Computed values

Q: What does DFT-HSE06 give for HfTaSi [I4/mmm] (remark: doubtful: it includes the strain energy of another functional's geometry)?
A: The energy of formation is -0.74 eV per atom.

Task: estimate the DFT-PBEsol result for a (010) film of HfAuN (about 10 Å thick (on the ordered crystal's own axes)).
Answer: density of states within about 0.2 eV of the Fermi level 0.313 states/eV per atom

Task: estimate the SevenNet-0 (machine-learned potential) result for the (100) surface of Pt4Ni3Sn [I4/mmm] (7.8 Å film).
Answer: surface energy 1.51 J/m²

Q: What does mBEEF give for Sb substituting for Ge in Ba4 Ge1 P1 [Fddd, #70] (sublattice concentration 1/4)?
A: The density of states within about 0.4 eV of the Fermi level is 0.527 states/eV per atom.

Q: What does DFT-PBEsol give for the (110) facet of La2 Rh1 Sn4 [Amm2, #38] (4.8 Å thick)?
A: The density of states within about 0.2 eV of the Fermi level is 0.605 states/eV per atom.

Task: estimate the DFT-r2SCAN result for the (010) facet of Ba1 Rh2 Si2 [P2₁/c, #14] (13.3 Å thick).
Answer: density of states within about 0.2 eV of the Fermi level 0.387 states/eV per atom

Task: estimate the MACE-MPA-0 (machine-learned potential) result for Ta3Pd [Pm-3n].
Answer: energy of formation -0.16 eV per atom

Task: estimate the rev-vdW-DF2 result for Ir1 Mn3 [Pm3̄m, #221] (remark: doubtful).
Answer: net moment 0.19 μB per atom